formula; space group; system; functional; remark; result
Bi2TeO6; P21/c; H_i center; HSE06; further charges may be stable; "(1+/1-) charge transition level above the VBM 3.17 eV; (1+/1-) charge transition level below the CBM 1.74 eV"
anatase TiO2; I41/amd; Mg on Ti's site next to interstitial H; r²SCAN; the host may rearrange around Mg_Ti–H_i(+1); (1+/1-) charge transition level above the VBM 0.22 eV
P2Te2O9; Cc; Mn_Te center, site 4a at 0.03 0.47 0.06; HSE06; -; "(1+/0) charge transition level above the VBM 0.57 eV; donor ionization energy (1+/0) 4.50 eV; acceptor ionization energy (0/1-) 1.18 eV; (0/1-) charge transition level below the CBM 3.89 eV; (1-/2-) charge transition level above the VBM 2.84 eV; (1-/2-) charge transition level below the CBM 2.23 eV"
CuPt-ordered InAs0.5P0.5; -; As_In center, site 3a at 0 0 0; r2SCAN+rVV10 with HSE06 band edges; further charges may be stable; "(2+/1+) charge transition level above the VBM 0.45 eV; (2+/1+) charge transition level below the CBM 0.38 eV; (1+/0) charge transition level above the VBM 0.77 eV; donor ionization energy (1+/0) 0.06 eV"